| compound | space group | system | functional | result |
|---|---|---|---|---|
| CsCd4Bi3 | P4/mmm | - | DFT (PBEsol) | average DOS within approximately ±0.2 eV of the Fermi level 0.207 states/eV per atom |
| intermetallic YAg2Al | P63/mmc | using the YPd2Al cell parameters | DFT (PBEsol) | average DOS within approximately ±0.2 eV of the Fermi level 0.568 states/eV per atom |
| intermetallic TaIr3 | P63/mmc | using the TaNi3 cell parameters | r²SCAN+rVV10 | average DOS within approximately ±0.2 eV of the Fermi level 0.244 states/eV per atom |
| La2AsTe | R3m | - | DFT (r2SCAN) | average DOS within approximately ±0.2 eV of the Fermi level 0.654 states/eV per atom; average Fermi velocity 3.105 10⁵ m/s; polarization-averaged intraband plasma energy 2.593 eV; unscreened plasma energy in the basal plane 3.046 eV; bare c-axis plasma frequency ωp,c 1.272 eV; ⟨ρλ⟩ (orientational average) 25.95 10⁻¹⁶ Ω m² |
| RhPdNi2Ge2 (rhodium palladium nickel germanide) | P4mm | - | r²SCAN+rVV10 | average DOS within approximately ±0.2 eV of the Fermi level 0.371 states/eV per atom |
| Ba2CuZnO4 (barium copper zinc oxide) | P4/mmm | - | PBEsol+U | average DOS within approximately ±0.2 eV of the Fermi level 0.088 states/eV per atom |
| IrO2 (iridium oxide) | P42/mnm | under uniaxial strain of +2% in the [100] direction | r²SCAN+SOC | average DOS within approximately ±0.2 eV of the Fermi level 0.456 states/eV per atom; energy difference ΔE with respect to the unstrained lattice 1.382 meV per atom; σ (uniaxial, tension positive) 2.135 GPa |
| MoTe2 (molybdenum telluride) | Pnnm | - | DFT (r2SCAN) | average DOS within approximately ±0.2 eV of the Fermi level 0.298 states/eV per atom; polarization-averaged intraband plasma energy 1.762 eV; ⟨ρλ⟩ (orientational average) 70.66 10⁻¹⁶ Ω m² |